* sinoite (Si2N2O), boron dopant on a silicon site (BSi), net spin 1 μB at charge 0 and 0 μB at charge -1: HISS (remark: such values missed their lab check) vertical emission energy for recombination of a conduction band electron with the defect in charge state 0 4.61 eV, vertical absorption energy for exciting an electron from the defect at charge -1 to the conduction band 6.96 eV, photon energy of vertical emission on hole capture at charge -1, if radiative 0.47 eV, vertical photoionization energy for hole emission from charge state 0 2.82 eV
* hexagonal La2O3 (P-3m1, trigonal), copper dopant on a lanthanum site (CuLa), net spin 0 μB at charge 0 and 1 μB at charge -1: r²SCAN (remark: it has rearranged away from the named sites; such energies were too low in their lab check) vertical emission energy for recombination of a conduction band electron with the defect in charge state 0 1.86 eV, vertical absorption energy for exciting an electron from the defect at charge -1 to the conduction band 4.00 eV
* ordered Hf0.5Zr0.5O2 (Pc, monoclinic), hafnium monovacancy (VHf), net spin 0 μB at charge 0 and 1 μB at charge -1: HSE (remark: the same atoms are lower as another defect; a lower electronic state was found; such energies were too low in their lab check) vertical emission energy for recombination of a conduction band electron with the defect in charge state 0 0.05 eV
* InGaZnO4 (P2/m, monoclinic), tin-zinc pair (SnIn–ZnGa), with its cations ordered, on the In site with 6 O neighbours at a mean 2.19 Å, net spin 1 μB at charge +1 and 0 μB at charge 0: DD-r2SCAN (remark: such values missed their lab check) vertical emission energy for recombination of a conduction band electron with the defect in charge state +1 1.83 eV, vertical absorption energy for exciting an electron from the defect at charge 0 to the conduction band 4.02 eV, photon energy of vertical emission on hole capture at charge 0, if radiative 0.06 eV, vertical photoionization energy for hole emission from charge state +1 2.25 eV
* α-Al2O3 (R-3c, rhombohedral), carbon dopant on an oxygen site (CO), net spin 0 μB at charge +6 and 1 μB at charge +5, in a metastable form at charge +5: HISS (remark: it has rearranged away from the named sites; one charge is never the lowest (negative U); the same atoms are lower as another defect; an unsure charge correction; such values missed their lab check) vertical emission energy for recombination of a conduction band electron with the defect in charge state +6 4.06 eV, vertical absorption energy for exciting an electron from the defect at charge +5 to the conduction band 7.99 eV, photon energy of vertical emission on hole capture at charge +5, if radiative 1.46 eV, vertical photoionization energy for hole emission from charge state +6 5.38 eV
* tetragonal SrTiO3 (I4/mcm), Ag on Ti's site, net spin 1 μB at charge -2 and 0 μB at charge -3: DD-r2SCAN (remark: depends on the cell's size; may include a distortion of the host itself; such values missed their lab check) vertical emission energy for recombination of a conduction band electron with the defect in charge state -2 0.29 eV, vertical absorption energy for exciting an electron from the defect at charge -3 to the conduction band 2.36 eV, photon energy of vertical emission on hole capture at charge -3, if radiative 1.39 eV, vertical photoionization energy for hole emission from charge state -2 3.46 eV
* monoclinic HfO2 (P2_1/c, monoclinic), barium-fluorine pair (BaHf–FO), on the O site with 3 Hf neighbours at a mean 2.08 Å, net spin 1 μB at charge -2 and 0 μB at charge -3: r²SCAN (remark: it has rearranged away from the named sites; one charge is never the lowest (negative U); one charge would lose its carrier to a band; the host also self-traps holes; such energies were too low in their lab check) photon energy of vertical emission on hole capture at charge -3, if radiative 3.91 eV
* anatase TiO2 (I41/amd), Sc on Ti's site, net spin 0 μB at charge +1 and 1 μB at charge 0: HISS (remark: the same atoms are lower as another defect; the spin is unsure; may be a broken-symmetry spin state; such values missed their lab check) vertical emission energy for recombination of a conduction band electron with the defect in charge state +1 1.55 eV
* GaN, interstitial tantalum (Ta_{i}), net spin 1 μB at charge +4 and 0 μB at charge +3, in a metastable form at charge +3: r²SCAN (remark: the same atoms are lower as another defect; such energies were too low in their lab check) vertical emission energy for recombination of a conduction band electron with the defect in charge state +4 0.67 eV, vertical photoionization energy for hole emission from charge state +4 1.69 eV
* α-quartz SiO2, fluorine-hafnium pair (FO–HfSi), net spin 0 μB at charge +1 and 1 μB at charge 0, in a metastable form at charge +1: DD-r2SCAN (remark: it has rearranged away from the named sites; one charge is never the lowest (negative U); such values missed their lab check) vertical emission energy for recombination of a conduction band electron with the defect in charge state +1 0.93 eV, vertical absorption energy for exciting an electron from the defect at charge 0 to the conduction band 7.44 eV, photon energy of vertical emission on hole capture at charge 0, if radiative 3.14 eV, vertical photoionization energy for hole emission from charge state +1 9.65 eV
* 4H-SiC, scandium-vacancy pair (ScSi–VC), on the hexagonal site of C and the quasi-cubic site of Si, net spin 0 μB at charge +1 and 1 μB at charge 0: DD-r2SCAN (remark: such values missed their lab check) vertical emission energy for recombination of a conduction band electron with the defect in charge state +1 1.39 eV, vertical absorption energy for exciting an electron from the defect at charge 0 to the conduction band 2.37 eV, photon energy of vertical emission on hole capture at charge 0, if radiative 1.13 eV, vertical photoionization energy for hole emission from charge state +1 2.11 eV
* bixbyite In2O3 (Ia-3, cubic), fluorine-vacancy pair (FO–VIn), on the In site with 6 O neighbours at a mean 2.19 Å, net spin 2 μB at charge +2 and 1 μB at charge +1: DD-r2SCAN (remark: the same atoms are lower as another defect; such values missed their lab check) vertical emission energy for recombination of a conduction band electron with the defect in charge state +2 1.18 eV, vertical absorption energy for exciting an electron from the defect at charge +1 to the conduction band 3.42 eV